Computed values

ReSSe (#186) was studied in optB88-vdW, where its elastic constant C33 equals 63.05 GPa and its elastic constant C44 equals 17.88 GPa.